When SrAu3 [Pnma] is calculated with r2SCAN+rVV10, the formation energy is -0.57 eV/atom.

We ran DFT (r2SCAN) on the (001) surface of Sc4ZrN4 [I4/m] and found that its work function is 2.57 eV.

When Hf3Cu3N (331) [Fd-3m] is calculated with DFT (r2SCAN), the surface energy is 2.13 J/m2.

We ran HSE06+D3 on Si2Se [Cmcm] and found that its formation energy is -0.20 eV/atom.

When ordered Mg0.75Zn0.25S [Pmn2_1] is calculated with DFT (r2SCAN), the density is 2.53 g/cm³, the energy above competing phases is 24 meV/atom and the cohesive energy is 3.77 eV/atom.

We ran hybrid DFT (HSE06) on Nd2MgSnO6 [P2_1/c] (remark: 4f moments left out) and found that its magnetic moment is 0.00 μB/atom.

When Ba5Hf4S13 [I4/mmm] is calculated with hybrid DFT (HSE06), the calculated band gap is 1.40 eV.

We ran DFT (r2SCAN) on YPtSi [Pnma] and found that its magnetic moment is 0.00 μB/atom.

We ran DFT (r2SCAN) on HfPt2 [Cmcm] and found that its formation energy is -1.11 eV/atom.

We ran RPBE on the (0001) surface of Y2Co3Ru3B4 [P6/mmm] and found that its adsorption energy of H by RPBE is -0.85 eV.

When InGa2Te3 [C2/m] is calculated with vdW-DF3-opt2, the calculated band gap is 0.64 eV.

When Cu2HgSnTe2Se2 [Fmm2] is calculated with r2SCAN+rVV10, the bulk modulus is 56 GPa.

When LaPt2Al2 [I4/mmm] is calculated with DFT (r2SCAN), the magnetic moment is 0.00 μB/atom.

We ran DFT (r2SCAN) on Li3MgMnN3 [R-3] and found that its calculated band gap is 1.69 eV.

We ran DFT (r2SCAN) on Ti3NbAl2 (10-13) [P-3m1] and found that its work function is 4.04 eV.

We ran DFT (r2SCAN) on Zr6CN2 [P4_2/mnm] and found that its formation energy is -1.16 eV/atom.

When Sc2CdGe2 (210) [P4/mbm] is calculated with DFT (r2SCAN), the work function is 4.31 eV.

We ran hybrid DFT (HSE06) on Cu2ZnSiSeS3 [Pc] and found that its calculated least direct gap is 2.75 eV, its density is 4.30 g/cm³ and its energy above competing phases is 11 meV/atom.

When the (100) surface of GeSeS [I212121] is calculated with HSE06, as a correction to r2SCAN+rVV10, the ionisation energy by HSE06 is 6.70 eV and the electron affinity by HSE06 at the most stable face is 3.99 eV.

We ran r2SCANh on BaCa7Ti16O40 [Fmm2] and found that its formation energy is -3.41 eV/atom.

When the (11-2) surface of alpha-CaAlF5 [C2/c] is calculated with DFT (r2SCAN), the adsorption energy of CO by the try's functional is -0.313 eV and the length of the adsorbed CO's bond is 1.122 Å.

We ran DFT (r2SCAN) on ordered W0.5Mo0.5 [Fd-3m] and found that its bulk modulus is 298 GPa.

When KSrTa2O6 [P4/mmm] is calculated with DFT (PBEsol), the formation energy is -2.90 eV/atom.

When La4SnTe3 [I4/mmm] is calculated with r2SCAN+rVV10, the bulk modulus is 58 GPa.

We ran DFT (r2SCAN) on Th2Se3 (100) [Pnma] and found that its surface energy is 0.78 J/m2.

We ran hybrid DFT (HSE06) on La8YSc7O24 [P-1] and found that its formation energy is -3.66 eV/atom.

We ran DFT (r2SCAN) on Ho2Rh3Ga [R-3m] and found that its volume is 17.5 Å³/atom.

We ran DFT (r2SCAN) on LiBi3Si2O9 [P2_1/c] and found that its magnetic moment is 0.00 μB/atom.

When Ba2GeP2 [P21/c] (start: r²SCAN) is calculated with G0W0@r2SCAN, the least direct gap by G0W0 from r2SCAN is 1.33 eV and the excess of the least direct gap over the band gap by G0W0 from r2SCAN is 0.24 eV.

When SrO2 [I4/mmm] is calculated with DFT (r2SCAN), the magnetic moment is 0.00 μB/atom.

When SrTm2S4 [Pnma] is calculated with DFT (r2SCAN), the energy of the cheapest swap of two unlike atoms is 1.64 eV.

We ran DFT (r2SCAN) on the (100) surface of NiSnP [P21/c] (no spin) and found that its surface energy is 0.79 J/m2.